Task: estimate the r²SCAN result for Lu$_{2}$Pb$_{4}$O$_{7}$ in #79 (non-spin-polarized).
Answer: E$_{form}$ -2.20 eV/atom

Task: estimate the r²SCAN result for Ti$_{4}$LiO$_{5}$ in #87.
Answer: calculated density 5.03 g/cm^3, signed distance to the hull of all other phases (positive above) 99 meV atom⁻¹, cohesive energy 6.18 eV/atom and total density of states (TDOS) at E$_{F}$ 0.31 per eV per atom

Q: What does PBE0, of the electrons alone, at long wavelengths give for ZrRbF$_{5}$ in #2?
A: The birefringence δ is 0.012 and the index of refraction (n) is 1.511.

Q: What does r2SCAN+U give for NaGdFe2Ti4O12 in P42mc?
A: The E$_{form}$ is -2.95 eV/atom.

Q: What does G0W0 from PBEsol give for Mn3Fe4Co8Ge in Pm-3m (start: PBEsol)?
A: The electron lifetime at 2 eV (G0W0 on PBEsol) is 4.3 fs, the inelastic mean free path λ for electrons at 2 eV from one-shot GW with a PBEsol starting point is 1.2 nm, the quasihole lifetime at 2 eV from one-shot GW on top of PBEsol is 5.2 fs, the hole IMFP at 2 eV from PBEsol-based G0W0 is 0.6 nm, the inelastic mean free path λ for electrons at 5 eV from one-shot GW with a PBEsol starting point is 0.8 nm and the ratio of majority-spin to minority-spin electron inelastic mean free paths at 2 eV (G0W0 on PBEsol) is 20.4.

Task: estimate the Boltzmann equation in PET-MAD, on a structure that the potential relaxed and DFT didn't result for SnHg$_{2}$Cu$_{3}$CsAs$_{4}$Se$_{12}$ in #5 (temperature: 300).
Answer: relative coherence contribution to the lattice thermal conductivity at 300 K (BTE, machine-learned potential) 21.00 %, relative weight of the four-phonon channel in the scattering of phonons that carry heat, from MLIP-based Boltzmann transport at 300 K 12.0 %, mean free path above which phonons carry half of the heat at 300 K (Boltzmann transport, machine-learned potential) 33.6 nm, aa component of the lattice thermal conductivity tensor at 300 K (phonon Boltzmann equation, ML interatomic potential) 0.47 W/mK, lattice thermal conductivity along the b axis at 300 K from the Boltzmann transport equation with a machine-learning potential 0.53 W/mK and c-axis lattice thermal conductivity at 300 K from the Boltzmann transport equation with a machine-learned potential 0.51 W/mK

Task: estimate the AMSET without the carriers' screening of phonons (r2SCAN's bands fitted to HSE06's, with spin-orbit coupling) result for LuSc$_5$Au$_6$Sb$_8$ in I-4 (temperature: 600, bands: hse06, carriers: electrons, doping: 19).
Answer: electron mobility at 600 K (AMSET) 139 cm² V⁻¹ s⁻¹, electron mobility μ$_{e}$ at 600 K along the second-highest-mobility axis (AMSET) 140 cm² V⁻¹ s⁻¹, ratio of POP to total scattering rate for electrons in the pristine crystal at T = 600 K 89 %, polar optical phonon scattering rate of electrons in the pure crystal at 600 K 29.3 per ps, μ$_{e}$ (n = 10¹⁹ cm⁻³, 600 K, AMSET) 122 cm² V⁻¹ s⁻¹ and electron conductivity σ$_{n}$ at 600 K (10¹⁹ electrons/cm³, AMSET) 196 S/cm

Task: estimate the DD-RSH-CAM with spin-orbit coupling result for GaCsTe$_{2}$ in #15.
Answer: calculated E$_{g}$^dir − E$_{g}$ (DD-RSH-CAM) 0.37 eV